## initially bare Mo(100), then modified (added S: 5.1 per nm²), recoil ejection of Mo from the surface, kick along the outward normal to the Mo atom, which has 9 Mo-Mo and 2 Mo-S bonds to the surface and lies 1.06 Å below the highest atom, 0.79 nm² cell at 0 K
r2SCAN results
mean length of the Mo-Mo bonds anchoring it to the surface, before the kick: 2.93 Å
average Mo-S bond length to the surface before the kick: 2.46 Å
net Bader charge of the kicked molybdenum atom prior to recoil: 0.32 e
mean Bader charge ⟨q_Mo⟩ of its bonding partners before the recoil: 0.20 e
mean Bader charge ⟨q_S⟩ of its bonding partners before the recoil: -0.97 e